Calculations on VO(AsO4) (P4/n) with r2SCAN+U yield a crystal density of 3.97 g cm⁻³ and a ΔE vs. competing phases of 11 meV/atom.

With r2SCAN+rVV10, we obtain for AgBaP (No. 194) a magnetic moment of 0.00 μB/atom.

With DFT-HSE06, we obtain for PdGe64 (No. 166) a computed band gap of 0.43 eV.

With r2SCAN+rVV10, we obtain for Sb4Te2Se (No. 166) a magnetic moment of 0.00 μB/atom.